When bis(diethylamino)silane adsorbed on methylated a-SiO2 slab modeling SiOCH, bearing 2.8 Si-CH3 groups and 1.4 OH groups per nm² (1.45 nm² cell, gas at 10 Pa) is calculated with transition-state theory on optB88-vdW//r2SCAN+rVV10 (remark: not checked against measurements; one patch of a glass that a learned potential made; the slab may have a lower form), the log10 of the equilibrium fractional coverage by the intact molecule at 250 °C, ignoring reactions is -3.8.